Calculated properties

Cd2MgSeTe2 (Cm, No. 8), neutral Se monovacancy (V_Se) (next to 2 Cd and 2 Mg), 36-atom supercell, referenced to the pure elements | PET-MAD-S 1.6 (machine-learned potential) | defect formation energy 3.7 eV
As2Ni7Te (I4/mmm, No. 139) | HSE06 | density of states within about 0.4 eV of the Fermi level 0.437 states/eV per atom